Simulation summary

Neutral V_As (site 3 of 5) in Ga2Al6As5Sb3 [Cm] (48 atoms per supercell, pure elements as reference) was studied in MACE-MPA-0 (machine-learned potential), where its defect formation energy equals 3.1 eV.